single Rh adatom at an A-type step on Rh(111) with Mg in every other edge site by GGA-PBEsol (remark: the same calculation in r2SCAN+rVV10 missed its lab check on barriers; the adatom is metastable, as it's lower once it enters or rearranges the surface; the added element's arrangement is assumed) => terrace hopping barrier, upper terrace 0.188 eV, hopping activation energy along the base of the step 0.884 eV, step-down diffusion barrier via the hopping mechanism, relative to the upper-edge site 1.344 eV, Ehrlich–Schwoebel barrier for hopping (step-descent saddle energy minus terrace saddle energy) 1.000 eV, step-edge exchange barrier for downward transport, referenced to the adatom at the upper edge 0.230 eV, Ehrlich-Schwoebel (ES) barrier, exchange mechanism, as descent saddle minus terrace saddle -0.115 eV
single Ir adatom at a triangular-microfacet step edge (B step) on the (111) face of Cu by RPBE (remark: the same calculation in r2SCAN+rVV10 missed its lab check on barriers; the adatom is metastable, as it's lower once it enters or rearranges the surface) => terrace hopping barrier, upper terrace 0.107 eV, hopping activation energy along the base of the step 0.485 eV, step-down diffusion barrier via the hopping mechanism, relative to the upper-edge site 0.897 eV, Ehrlich–Schwoebel barrier for hopping (step-descent saddle energy minus terrace saddle energy) 0.790 eV, step-edge exchange barrier for downward transport, referenced to the adatom at the upper edge 0.058 eV, Ehrlich-Schwoebel (ES) barrier, exchange mechanism, as descent saddle minus terrace saddle -0.049 eV
single Ir adatom at an A-type step on Ir(111) with Ti in every other edge site by r2SCAN+rVV10 (remark: this method missed its lab check on barriers; the added element's arrangement is assumed) => terrace hopping barrier, upper terrace 0.463 eV, hopping activation energy along the base of the step 1.443 eV, step-down diffusion barrier via the hopping mechanism, relative to the upper-edge site 0.859 eV, Ehrlich–Schwoebel barrier for hopping (step-descent saddle energy minus terrace saddle energy) -0.374 eV, step-edge exchange barrier for downward transport, referenced to the adatom at the upper edge 0.091 eV, Ehrlich-Schwoebel (ES) barrier, exchange mechanism, as descent saddle minus terrace saddle -1.142 eV
single Ru adatom at a B step (with a triangular microfacet) of Ru(0001), with Zn in every third edge site by RPBE (remark: the same calculation in r2SCAN+rVV10 missed its lab check on barriers; functionals disagree on its spin; the added element's arrangement is assumed) => terrace hopping barrier, upper terrace 0.772 eV, hopping activation energy along the base of the step 0.894 eV, step-down diffusion barrier via the hopping mechanism, relative to the upper-edge site 0.667 eV, Ehrlich–Schwoebel barrier for hopping (step-descent saddle energy minus terrace saddle energy) 0.207 eV, step-edge exchange barrier for downward transport, referenced to the adatom at the upper edge 0.187 eV, Ehrlich-Schwoebel (ES) barrier, exchange mechanism, as descent saddle minus terrace saddle -0.273 eV